crystal  space group  theory  computed least direct gap [eV]
monoclinic NiCu2GeSe4  C2, No. 5  DFT-HSE06  1.08